DFT results

| Compound | Symmetry | System | Functional | Remark | Result |
|---|---|---|---|---|---|
| In1 P1 | No. 216 | S_P at the (111) CTB, rotation twin, q = +1 | HSE06 on r2SCAN geometries (VASP) | not checked against measurements; uncertain by about 0.005 eV from the potential step across the fault | segregation energy (on the site nearest the fault plane, negative if bound, from the side of the polar fault on which the guest's energy is lower) -0.009 eV |
| As1 Ga1 | No. 216 | Te substituting for As at the (110) antiphase boundary, translated along the interface relative to the ideal geometry, total charge +1 | PBEsol on rescaled r2SCAN geometries (VASP) | not checked against measurements | segregation energy (on the site nearest the fault plane, negative if bound) 0.171 eV; segregation energy (on the lowest site near the fault, negative if bound) 0.002 eV |
| RuAl | Pm-3m | Ge on Al's site at the top of the slip by [001] on (110) | RPBE on r2SCAN geometries | not checked against measurements; the straight path's top, though a path that relaxes sideways is lower | segregation energy (on the site nearest the fault plane, negative if bound) -0.209 eV |
| Ru | No. 194 | Si_Ru at the (0001) I1 stacking fault | r2SCAN | not checked against measurements | segregation energy (on the site nearest the fault plane, negative if bound) -0.200 eV; segregation energy (on the lowest site near the fault, negative if bound) -0.204 eV |